First-principles data

HfZrTi2O8 in P1 by MACE-MPA-0+D3(BJ) (machine-learned potential) → E_mix (ref. HfTiO₄ and ZrTiO₄, both P21) 0.923 meV/atom